Simulation summary

When a free-standing α-Al2O3(0001) thin film (corundum, R-3c, 8 cation layers) (indexed on a 4.8 × 4.8 × 13.0 Å cell, at -2% biaxial strain, bare) is calculated with one-shot HSE06 on r2SCAN+rVV10 orbitals and geometries (remark: not checked against measurements; the k-mesh can miss a band edge), the average bulk-based EA of the two surfaces is -1.44 eV.